Ag1 P1 Y1 (P-6m2) was studied in optPBE-vdW (remark: without LO-TO splitting), where its top optical phonon equals 290 cm-1.